Simulation summary

Formula & Symmetry & Case & Method & Remark & Result & measured \\
\hline
SiWO$_{5}$ & No. 15 & antimony at the silicon position, 1 in 4 & SCAN+rVV10 & - & net spin magnetisation per cell 0.999 Bohr magnetons; largest local spin magnetic moment μ$_{spin}$ 0.183 Bohr magnetons & - \\
ordered Al$_{0.8}$Ga$_{0.2}$P$_{0.6}$As$_{0.4}$(010) surface & No. 8 & 5.9 Å film & HSE06 & - & electron affinity 4.87 eV & - \\
ordered TaNiGe$_{0.5}$Si$_{0.5}$(010) surface & No. 26 & 14.1 Å film & r2SCAN & - & nearest-neighbor distance averaged over all atoms 2.410 Å; extent of the slab's atomic coordinates along the surface normal 12.98 Å; shortest interatomic distance 2.285 Å & - \\
MgCdCu3Ga & P63mc & - & WC & - & DOS within ~0.4 eV of E$_{F}$ 0.202 states/eV per atom & - \\
LaRhNiSnAs(100) surface & No. 129 & 8.6 Å film & HSE06 & doubtful: it includes the strain energy of another functional's geometry & E$_{surf}$ 1.07 J/m² & - \\
molybdenum cobalt silicide (MoCo$_{3}$Si$_{5}$) & No. 156 & (11$\bar{2}$0) slab, 7.5 Å film & MGGAC & doubtful: the k-mesh, or the interpolation on it, may be too coarse & E$_{vac}$ − E$_{F}$ 4.98 eV & - \\
Ta3In2Se6 & R32 & (10-11) surface, 10.1 Å film & HSE06 & doubtful: it includes the strain energy of another functional's geometry & E$_{surf}$ 0.89 J/m² & - \\
hafnium niobium molybdenum carbide (HfNb$_{2}$MoC$_{4}$) & No. 12 & (010) slab, 7.9 Å film & optPBE-vdW & - & DOS within ~0.2 eV of E$_{F}$ 0.533 states/eV per atom & - \\
Sr-Ag-Al compound SrAg$_{2}$Al$_{2}$ & No. 139 & - & r2SCAN & - & DOS within ~0.2 eV of E$_{F}$ 0.456 states/eV per atom & - \\
platinum silicide (Pt$_{2}$Si$_{3}$) & No. 194 & rhenium at the silicon position (4-fold site), 1 in 18 & PET-OMat-S (machine-learned potential) & - & ΔE$_{sub}$ 2.90 eV & - \\
Sr-Mg-Rh compound SrMg$_{2}$Rh$_{2}$ & No. 127 & (100) slab, 3.9 Å film & HSE06 & doubtful & E$_{vac}$ − E$_{F}$ 3.09 eV & - \\
Ca-Tl compound CaTl$_{3}$ & No. 221 & (111) slab, 16.5 Å film & HSE06 & - & E$_{vac}$ − E$_{F}$ 3.50 eV & - \\
Ir-Co compound Ir$_{3}$Co & No. 44 & (100) slab, 4.0 Å film & r2SCAN & doubtful: it includes the strain energy of another functional's geometry & E$_{surf}$ 2.97 J/m² & - \\
ZrTa5Mo6 & Immm & (001) surface, 20.4 Å film & HSE03 & - & DOS within ~0.2 eV of E$_{F}$ 0.763 states/eV per atom & - \\
hexagonal LaBr$_{3}$ & - & neutral lanthanum vacancy, 24-atom cell, Br-rich & SevenNet-l3i5 (machine-learned potential) & - & E$_{f}$ 0.20 eV & - \\
scandium chromium telluride (ScCr$_{2}$Te$_{4}$) & No. 12 & (010) slab, 9.9 Å film & HSE06 & - & total magnetic moment per atom 1.00 μB per atom & - \\
HgZn$_{5}$S$_{3}$Se$_{3}$ & No. 6 & neutral sulfur-on-selenium antisite defect (site 3 of 3), 24-atom cell, from the pure elements & LDA & doubtful: it includes the strain energy of another functional's geometry & E$_{f}$ -0.32 eV & - \\
Mg-Hf-Ti compound Mg$_{2}$Hf$_{2}$Ti & No. 139 & - & HSE06 & doubtful: it includes the strain energy of another functional's geometry & E$_{form}$ 0.03 eV per atom & - \\
Zr-Cu-Sn compound ZrCu$_{2}$Sn & No. 194 & scandium at the zirconium position, 1 in 8 & r2SCAN & - & cell length a 4.295 Å; c-axis lattice parameter 8.423 Å; ⟨d⟩ from the doped site to its 14 NNs 3.005 Å; change in average atomic volume -0.089 % & - \\
Hf4PtS10 & C2/m & sheet, 2 layers & r2SCAN+rVV10 & - & VBM depth below vacuum 6.57 eV & - \\
La4RuZn3 & Fmmm & - & BLYP & - & DOS within ~0.4 eV of E$_{F}$ 0.797 states/eV per atom & - \\
cubic Sc$_{2}$O$_{3}$ & No. 206 & - & HSE06 & - & calculated largest E$_{g}$ near the Fermi energy 5.716 eV; calculated energy gap between occupied and unoccupied states 5.716 eV & band gap 6.3 eV (bixbyite) \\
Nb$_{2}$CSb & No. 166 & - & PET-MAD-S 1.6 (machine-learned potential) & - & atomic volume 16.0 Å³/atom & - \\
barium palladium phosphide (BaPdP) & No. 198 & sulfur at the phosphorus position, 1 in 16 & OFR2 & doubtful: it includes the strain energy of another functional's geometry & ΔE$_{sub}$ -0.58 eV & - \\